Simulation summary

| crystal | symmetry | method | rigidity modulus [GPa] | E [GPa] |
|---|---|---|---|---|
| Th2NiC2 | I4/mmm | r2SCAN | 55 | 145 |